P42/nmc Al:HfO2 (12.5% Al on the cation sublattice, 3.12% compensating V_O on the O sublattice, dopants filling adjacent (010) cation planes in sequence, indexed in the polar-phase cell), supercell of Hf28Al4O62, σ_ij = 0 for all components / hybrid DFT (HSE06) (remark: not checked against measurements; the tetragonal cell is distorted, and is tetragonal only on average) / mean high-frequency relative permittivity: 4.27
t-phase HfO2 (space group P42/nmc) with 6.25 cation% Al and 6.25 cation% Ta, cell and ions relaxed to zero stress, single Hf28Al2Ta2O64 SQS cell / DFT-PBEsol (remark: not checked against measurements; the tetragonal cell is distorted, and is tetragonal only on average) / mean high-frequency relative permittivity: 5.01